{"compound": "MgHfTaN3", "space_group": "R3m, No. 160", "method": "r2SCAN", "bulk modulus K [GPa]": 229}
{"compound": "VO2(OH)·H2O", "space_group": "Pc, No. 7", "method": "r2SCAN+D4", "bulk modulus K [GPa]": 42}
{"compound": "Pd2PtB", "space_group": "Pnma, No. 62", "method": "r2SCAN", "bulk modulus K [GPa]": 188}
{"compound": "HfMn", "space_group": "Pm-3m", "method": "r2SCAN", "bulk modulus K [GPa]": 67}
{"compound": "Ta2Ni3Pd3", "space_group": "P4mm, No. 99", "method": "r2SCAN", "bulk modulus K [GPa]": 235}
{"compound": "MoTeSe", "space_group": "C2/m, No. 12", "method": "r2SCAN+rVV10", "bulk modulus K [GPa]": 43}
{"compound": "RbSiH2F3", "space_group": "R3m", "method": "r2SCAN+rVV10", "bulk modulus K [GPa]": 10}
{"compound": "CsCuSiTe2S", "space_group": "C2221, No. 20", "method": "r2SCAN+rVV10", "bulk modulus K [GPa]": 17}
{"compound": "HfZr2N2", "space_group": "R-3m", "method": "r2SCAN", "bulk modulus K [GPa]": 203}
{"compound": "Mn3WO6", "space_group": "R-3", "method": "r2SCAN", "bulk modulus K [GPa]": 137}
{"compound": "Mn2Si4O11", "space_group": "P-1, No. 2", "method": "r2SCAN+U+rVV10", "bulk modulus K [GPa]": 66}
{"compound": "Sc4AlN2Cl", "space_group": "P63/mmc, No. 194", "method": "r2SCAN", "bulk modulus K [GPa]": 105}